Computed values

## freestanding (011)-oriented Hf0.5Zr0.5O2 thin film 6 cation layers thick, cut from the ferroelectric orthorhombic Pca2_1 phase, polar axis c, Hf and Zr in alternate planes, with 1 × (F⁻ added on the positive face and O replaced by F on the negative face) per 37 Å² cell
r²SCAN+rVV10 results
remark: the same calculation in HSE06 missed its lab check; the k-mesh can miss a band edge
bulk-referenced ionization potential of the positively polarized surface: 8.53 eV
IE from the bulk valence band edge (P⁻ face): 6.64 eV